| compound | space group | system | method | result |
|---|---|---|---|---|
| Na3Sr3Sb2Bi(10-10) | P-62m | 14.2 Å film | r²SCAN | ionization potential 2.89 eV |
| Al4GaAs2Sb3 | R3m | - | GGA-PBEsol | elastic constant C13 31.37 GPa; elastic constant C33 116.4 GPa; elastic constant C44 28.94 GPa; Poisson's ratio (Hill average) 0.266; Vickers hardness (empirical estimate) 4.947 GPa |
| BiMg4SbP2O12 | Amm2 | - | HSE | theoretical band gap 4.70 eV |
| Zn2CdMgO4 | I-4 | point defect P_O, 1 in 16 | SevenNet-l3i5 (machine-learned potential) | substitution energy 4.29 eV |